First-principles data

Within r²SCAN on HSE06 geometries, the fluorine–germanium complex (F_i–Ge_Zr) in monoclinic zirconium oxide (No. 14) (charge 0, spin 1/2, about C1 symmetry, nucleus: Zr with 7 O at 2.08 to 2.36 Å and 1 F at 2.15 Å, 2.21 Å from the atom with the most spin) (remark: a lower, rearranged state exists; the isotropic part is numerically unsure by about 3 MHz; the isotropic part lacks core polarization; in a test radical the isotropic part was over 25% off the all-electron value) is found to have an isotropic ⁹¹Zr HFCC of 11.4 MHz. Within DD-PBE0 on HSE06 geometries, the vacancy–aluminum complex (V_O–Al_Si) in zircon-type ZrSiO4 (charge +2, spin 1/2, about C1 symmetry, nucleus: Zr with 8 O at 2.10 to 2.28 Å, 2.24 Å from the atom with the most spin) (remark: the isotropic part is numerically unsure by about 3 MHz; the isotropic part lacks core polarization) is found to have an isotropic ⁹¹Zr HFCC of 8.99 MHz. The titanium–magnesium complex (Ti_Hf–Mg_Hf) in ordered Hf0.5Zr0.5O2 (No. 7) (polar orthorhombic phase, Hf and Zr in alternate (001) planes, charge -1, spin 1/2, about C1 symmetry, nucleus: Zr with 7 O at 2.03 to 2.29 Å, 2.29 Å from the atom with the most spin) was studied in HSE06 (remark: this charge is never the stable one; the isotropic part is numerically unsure by about 3 MHz; the isotropic part lacks core polarization), where its isotropic ⁹¹Zr HFCC equals 9.51 MHz. Within HSE06, the hydrogen–zirconium complex (H_i–Zr_Al) in sapphire (aluminium oxide) (charge +1, spin 1/2, about C1 symmetry, nucleus: Zr with 1 H at 1.93 Å and 6 O at 1.99 to 2.14 Å, part of the defect, 1.93 Å from the atom with the most spin) (remark: this charge is never the stable one; the isotropic part is numerically unsure by about 3 MHz; the isotropic part lacks core polarization) is found to have an isotropic ⁹¹Zr HFCC of -57.7 MHz. Zr on Al's site next to interstitial N in wurtzite AlN (P63mc) (charge -1, spin 1/2, about C1 symmetry, nucleus: Zr with 5 N at 2.04 to 2.13 Å, part of the defect, 2.04 Å from the atom with the most spin) was studied in PBEsol on HSE06 geometries (remark: this charge is never the stable one; the isotropic part is numerically unsure by about 3 MHz; the isotropic part lacks core polarization), where its isotropic ⁹¹Zr HFCC equals 17.1 MHz.